First-principles data

- monoclinic HfZrO4 (Pc), interstitial N atom (N_i), polar orthorhombic phase, Hf and Zr in alternate (001) planes, charge 0, spin 1/2, about C1 symmetry, nucleus: O with 2 Hf at 2.06 to 2.16 Å and 1 Zr at 2.11 Å, 2.59 Å from the atom with the most spin: PBEsol on HSE06 geometries isotropic ¹⁷O hyperfine constant A_iso -14.5 MHz, ¹⁷O dipolar hyperfine coupling T (A∥ = a_iso + 2T) -5.54 MHz, CQ(¹⁷O) 1.59 MHz, net spin within the atom's Voronoi cell 0.035 electrons
- α-quartz SiO2, Al-F pair (AlSi–FO), charge +1, spin 1/2, about C1 symmetry, nucleus: O with 2 Si at 1.60 to 1.62 Å, 5.03 Å from the atom with the most spin: PBEsol on HSE06 geometries (remark: HSE06, which gave the structure, may spread the hole too far) isotropic ¹⁷O hyperfine constant A_iso -3.56 MHz, ¹⁷O dipolar hyperfine coupling T (A∥ = a_iso + 2T) -4.06 MHz, CQ(¹⁷O) -4.81 MHz, net spin within the atom's Voronoi cell 0.025 electrons
- monoclinic HfO2 (P21/c), Li substitutional on Hf (LiHf), charge -2, spin 1/2, about C1 symmetry, nucleus: O with 1 Li at 1.93 Å and 2 Hf at 1.95 to 2.02 Å, 2.81 Å from the atom with the most spin: PBEsol on HSE06 geometries (remark: this charge is never the stable one) isotropic ¹⁷O hyperfine constant A_iso -6.42 MHz, ¹⁷O dipolar hyperfine coupling T (A∥ = a_iso + 2T) -7.64 MHz, CQ(¹⁷O) 1.49 MHz, net spin within the atom's Voronoi cell 0.049 electrons
- monoclinic Ga2O3, Ga vacancy (VGa), charge +2, spin 3/2, on the Ga site with 4 O at a mean 1.84 Å, about C1 symmetry, nucleus: O with 1 O at 1.31 Å, 6.47 Å from the atom with the most spin: r2SCAN on HSE06 geometries (remark: a lower, rearranged state exists; the state is in doubt; the ground state is unsure; in a test radical the isotropic part was over 25% off the all-electron value) isotropic ¹⁷O hyperfine constant A_iso -28.3 MHz, ¹⁷O dipolar hyperfine coupling T (A∥ = a_iso + 2T) -33.7 MHz
- theta-Al2O3 (C2/m), vacancy of O, charge +1, spin 1/2, on the O site with 3 Al at a mean 1.83 Å, about Cs symmetry, nucleus: O with 4 Al at 1.77 to 1.99 Å, 1.77 Å from the atom with the most spin: DD-PBE0 on HSE06 geometries (remark: this charge is never the stable one) isotropic ¹⁷O hyperfine constant A_iso -14.9 MHz, ¹⁷O dipolar hyperfine coupling T (A∥ = a_iso + 2T) -3.01 MHz, CQ(¹⁷O) -1.18 MHz, net spin within the atom's Voronoi cell 0.017 electrons
- sinoite (Si2N2O), O-vacancy pair (ON–VSi), charge 0, spin 1/2, about C1 symmetry, nucleus: O with 2 Si at 1.62 to 1.64 Å, 3.56 Å from the atom with the most spin: HSE06 hybrid DFT isotropic ¹⁷O hyperfine constant A_iso -17.6 MHz, ¹⁷O dipolar hyperfine coupling T (A∥ = a_iso + 2T) -2.69 MHz, CQ(¹⁷O) -5.77 MHz, EFG asymmetry parameter η 0.04, net spin within the atom's Voronoi cell 0.015 electrons, l = 0 projected spin population in the atom's PAW sphere 0.002 electrons
- ZnO, N-vacancy pair (NO–VZn), charge -2, spin 1/2, about Cs symmetry, nucleus: O with 3 Zn at 1.88 to 1.89 Å, 3.6 Å from the atom with the most spin, mean of 2 alike: PBEsol on HSE06 geometries isotropic ¹⁷O hyperfine constant A_iso -1.25 MHz, ¹⁷O dipolar hyperfine coupling T (A∥ = a_iso + 2T) -1.46 MHz, CQ(¹⁷O) 4.22 MHz, net spin within the atom's Voronoi cell 0.009 electrons
- cubic Y2O3 (Ia-3), oxygen divacancy (VO–VO), charge -1, spin 1/2, about C2 symmetry, nucleus: O with 4 Y at 2.24 to 2.29 Å, 4.29 Å from the atom with the most spin, mean of 2 alike: HSE06 hybrid DFT isotropic ¹⁷O hyperfine constant A_iso -8.74 MHz, ¹⁷O dipolar hyperfine coupling T (A∥ = a_iso + 2T) -1.60 MHz, CQ(¹⁷O) -0.81 MHz, EFG asymmetry parameter η 0.53, net spin within the atom's Voronoi cell 0.034 electrons, l = 0 projected spin population in the atom's PAW sphere 0.001 electrons
- monoclinic ZrO2 (P21/c), As on Zr's site, charge -2, spin 1/2, about C1 symmetry, nucleus: O with 3 Zr at 2.06 to 2.16 Å, 2.97 Å from the atom with the most spin: DD-PBE0 on HSE06 geometries (remark: this charge is never the stable one) isotropic ¹⁷O hyperfine constant A_iso -12.4 MHz, ¹⁷O dipolar hyperfine coupling T (A∥ = a_iso + 2T) -1.77 MHz, CQ(¹⁷O) 0.87 MHz, net spin within the atom's Voronoi cell 0.020 electrons
- monoclinic InGaZnO4 (P2/m), interstitial F atom (F_i), Ga and Zn ordered in rows, charge +2, spin 3/2, about Cs symmetry, nucleus: O with 1 Ga at 1.90 Å and 2 Zn at 2.03 Å, with the most spin: DD-PBE0 on HSE06 geometries isotropic ¹⁷O hyperfine constant A_iso -17.4 MHz, ¹⁷O dipolar hyperfine coupling T (A∥ = a_iso + 2T) -33.2 MHz, CQ(¹⁷O) -9.24 MHz, net spin within the atom's Voronoi cell 0.624 electrons
- rutile TiO2 (P42/mnm), H-H pair (H_i–H_i), charge +1, spin 1/2, about C1 symmetry, nucleus: O with 3 Ti at 1.89 to 2.04 Å and 1 H at 2.01 Å, 2.04 Å from the atom with the most spin: DD-PBE0 on HSE06 geometries (remark: this charge is never the stable one) isotropic ¹⁷O hyperfine constant A_iso 5.17 MHz, ¹⁷O dipolar hyperfine coupling T (A∥ = a_iso + 2T) -2.51 MHz, CQ(¹⁷O) -1.14 MHz, net spin within the atom's Voronoi cell 0.012 electrons
- antiferrodistortive SrTiO3, Ti vacancy (VTi), charge -3, spin 1/2, about C1 symmetry, nucleus: O with 2 Ti at 1.88 to 2.05 Å and 2 Sr at 2.58 to 2.60 Å, 2.79 Å from the atom with the most spin: r2SCAN on HSE06 geometries (remark: this charge is never the stable one; some of the distortion may be the host's own; in a test radical the isotropic part was over 25% off the all-electron value) isotropic ¹⁷O hyperfine constant A_iso -3.25 MHz, ¹⁷O dipolar hyperfine coupling T (A∥ = a_iso + 2T) -3.68 MHz
- MgO, N-vacancy pair (NO–VMg), charge -2, spin 1/2, about C4v symmetry, nucleus: O with 5 Mg at 1.97 to 2.05 Å, 3.11 Å from the atom with the most spin, mean of 4 alike: r2SCAN on HSE06 geometries (remark: in a test radical the isotropic part was over 25% off the all-electron value) isotropic ¹⁷O hyperfine constant A_iso -4.51 MHz, ¹⁷O dipolar hyperfine coupling T (A∥ = a_iso + 2T) -2.55 MHz
- rutile GeO2 (P42/mnm), N-H pair (N_O–H_i), charge +1, spin 1/2, about Cs symmetry, nucleus: O with 3 Ge at 1.88 to 1.91 Å, 2.68 Å from the atom with the most spin, mean of 2 alike: PBEsol on HSE06 geometries isotropic ¹⁷O hyperfine constant A_iso -1.07 MHz, ¹⁷O dipolar hyperfine coupling T (A∥ = a_iso + 2T) -4.16 MHz, CQ(¹⁷O) 7.30 MHz, net spin within the atom's Voronoi cell 0.022 electrons
- bixbyite In2O3, Mg substitutional on In (MgIn), charge +1, spin 1, on the In site with 6 O at a mean 2.19 Å, about C1 symmetry, nucleus: O with 1 Mg at 2.08 Å and 3 In at 2.19 to 2.32 Å, 3.39 Å from the atom with the most spin: r2SCAN on HSE06 geometries (remark: a lower, rearranged state exists; in a test radical the isotropic part was over 25% off the all-electron value) isotropic ¹⁷O hyperfine constant A_iso -23.5 MHz, ¹⁷O dipolar hyperfine coupling T (A∥ = a_iso + 2T) -21.1 MHz